First-principles data

the reaction Al(CH3)* → Al* + CH3* on Ru(10-15) | RPBE//rev-vdW-DF2 | activation barrier from the adsorbed reactant: 0.36 eV
HCOOH(ad) → COOH(ad) + H(ad) on Cp/Mo(110) (Cp precoverage 2.3 × 10¹⁴ cm⁻²), lateral cell area: 1.75 nm² | rev-vdW-DF2 (remark: this method missed its lab check on clean surfaces' barriers) | activation barrier from the adsorbed reactant: 0.29 eV | reverse activation barrier from the separately adsorbed products: 0.89 eV